DFT results

crystal  space group  system  theory  mean outward shift of the defect site's first shell of neighbours [Å]  largest shift of a host atom [Å]
CaB2NbO6  R-3, No. 148  neutral calcium monovacancy (VCa), 40 atoms/cell  r²SCAN  0.170  0.174